* MgPd5 in R32: r²SCAN net spin moment 0.0 μB/atom
* B2O6ScY in R-3: r²SCAN net spin moment 0.0 μB/atom
* CHf3S3 in R3m: r²SCAN net spin moment 0.0 μB/atom
* β-B2HfO5: r²SCAN net spin moment 0.0 μB/atom
* GeNa2S3 in P21/c: r²SCAN+rVV10 net spin moment 0.0 μB/atom
* B4CaFe4 in P42/n: r²SCAN+rVV10 net spin moment 0.0 μB/atom
* Al2CoZr6 in P-62m: r²SCAN (remark: the magnetic order is undecided) net spin moment 0.1 μB/atom
* MgO8Ti4 in F-43m: r²SCAN (remark: the magnetic order is undecided) net spin moment 0.0 μB/atom